Calculated properties

According to r²SCAN, the 24 Ga atoms in amorphous Ga-Zn oxide (Ga:Zn = 1:2) (defect-free, quenched sample 4) (remark: not checked against measurements; a learned potential made the glass) has a standard deviation over atoms of the initial-state Ga 1s shift of 0.26 eV, a lowest initial-state Ga 1s binding-energy shift (relative to their mean) of -0.38 eV and a highest initial-state Ga 1s binding-energy shift (relative to their mean) of 0.49 eV.